{"formula": "β-Si3N4(0001) with 6.0 OH and 6.0 NH per nm²", "case": "C atom (in C12H33N4Zr; bonded to 3 H and C; C-C 1.53 Å; one of 3 alike) of reacted Zr(NEtMe)4 (turned into C12H33N4Zr (with H from the slab, on O)), coverage 0.67 per nm²", "xc": "HSE06 ΔSCF on r²SCAN+rVV10 geometries", "remark": "not checked against measurements; the surface is metastable, as it has a lower form; other products may be lower", "core-level C 1s binding-energy shift (relative to C bonded to 3 H and C in gaseous Zr(NEtMe)4) [eV]": -0.08}